Computed values

Within r²SCAN, Mn3Ru3Sn2 (space group P-6m2) is found to have a magnetic moment per atom of 0.00 μB/atom.